* MgGeAs$_2$O$_8$ (C2/m, monoclinic): r²SCAN static relative permittivity 9.2
* Mg4AgAl (I422): GGA-PBEsol density of states N(E) averaged over approximately E$_F$ ± 0.2 eV 0.428 states/eV per atom, free-carrier plasma energy averaged over all directions 6.464 eV, ħω_p,ab 6.564 eV, Drude plasma frequency for light polarized along c 6.259 eV, (ρλ)_avg over directions 10.91 10⁻¹⁶ Ω m², product of resistivity and electron mean free path in the ab plane 10.48 10⁻¹⁶ Ω m²
* Be$_4$SO$_3$ (Amm2, orthorhombic), +1% biaxial strain in the (001) plane: r2SCAN+D3(BJ) energy relative to the unstrained structure 1.861 meV per atom, mean in-plane stress (negative in compression) 3.359 GPa
* Al$_3$IrTi$_2$ (R$\bar{3}$m, rhombohedral): PBEsol+SOC density of states N(E) averaged over approximately E$_F$ ± 0.2 eV 0.794 states/eV per atom
* AuNiMg$_2$ (Fm$\bar{3}$m, cubic): HSE density of states N(E) averaged over approximately E$_F$ ± 0.2 eV 0.327 states/eV per atom, mean Fermi velocity ⟨v$_F$⟩ 10.70 10⁵ m/s, Voigt–Reuss–Hill shear modulus 26.19 GPa, Young's modulus (Voigt–Reuss–Hill average) 71.70 GPa, elastic stiffness c11 98.91 GPa, elastic stiffness c12 87.32 GPa
* HgLi$_2$SiSe$_2$Te$_2$ (Fmm2, orthorhombic): GGA-PBEsol formation enthalpy -0.56 eV/atom
* ordered Zr$_{1.5}$Ti$_{1.5}$C$_2$ (C2, monoclinic): PET-OMAD-S (machine-learned potential) lowest optical phonon frequency at Γ (imaginary shown as negative) 159.6 cm-1
* CuCoY$_2$C (P4/mmm, tetragonal): HSE density of states N(E) averaged over approximately E$_F$ ± 0.2 eV 0.291 states/eV per atom
* ordered GaTe$_{0.5}$S$_{0.5}$ (P6$_3$mc, hexagonal): rVV10 lowest optical phonon frequency at Γ (imaginary shown as negative) 17.13 cm-1
* KNaSn2Cl6 (R3): GGA-PBEsol atomic volume 30.1 Å3/atom
* CoSn2 (I4/mcm), +2.4% uniaxial strain along [100]: HSE density of states N(E) averaged over approximately E$_F$ ± 0.2 eV 0.319 states/eV per atom, energy relative to the unstrained structure 6.630 meV per atom, longitudinal stress in uniaxial tension (+) or compression (−) 4.796 GPa
* ordered LaCl$_{1.5}$I$_{1.5}$ (P$\bar{6}$, hexagonal): GGA-PBEsol (remark: doubtful) CBM effective mass 1.73 mₑ
* ZnCa$_4$ (I4/m, tetragonal): HSE lowest optical phonon frequency at Γ (imaginary shown as negative) 77.98 cm-1
* Al$_4$GaN$_2$P$_3$ (I$\bar{4}$m2, tetragonal): r²SCAN theoretical band gap 0.23 eV
* Cu1 Ir2 Mg8 Mn1 (P422): LAK (remark: not the ground state) magnetic moment 0.39 μB per atom
* YVO4 (I41/amd), +1.5% uniaxial strain along [001], other dimensions held: GGA-PBEsol energy relative to the unstrained structure 2.538 meV per atom, longitudinal stress in uniaxial tension (+) or compression (−) 4.437 GPa
* ZnLi$_2$GeS$_4$ (I$\bar{4}$2m, tetragonal): DD-PBE0 theoretical band gap 3.80 eV; vs experimental value: ZnLi2GeS4 (β, monoclinic, Pc): band gap 3.49 eV
* ordered Ba$_{0.5}$Sr$_{0.5}$TeO$_4$ (R$\bar{3}$, rhombohedral): r2SCAN+D3(BJ) (remark: doubtful) hole eff. mass (directional harmonic avg.) 3.258 mₑ
* CsCN (Pmmn): PET-MAD-S 1.6+D3(BJ) (machine-learned potential) lowest optical phonon frequency at Γ (imaginary shown as negative) 32.51 cm-1
* AlCo$_2$FeC (P4/mmm, tetragonal), -2% biaxial strain in the (100) plane: HSE magnetic moment 1.00 μB per atom
* MgBaTe$_2$ (P4/mmm, tetragonal): GGA-PBEsol atomic volume 35.5 Å3/atom
* TlAgGeF$_6$ (P312, trigonal): GGA-PBEsol CBM effective mass 0.61 mₑ
* VReS3Te (P3m1): HSE06+D3(BJ) (remark: doubtful: a missing or small moment may come from starting with too little spin, or none) lowest optical phonon frequency at Γ (imaginary shown as negative) 50.58 cm-1
* ordered Ti$_{0.5}$Zr$_{0.5}$SnSb (P4mm, tetragonal): LDA (remark: without LO-TO splitting) highest-frequency Γ mode without LO–TO splitting 236 cm-1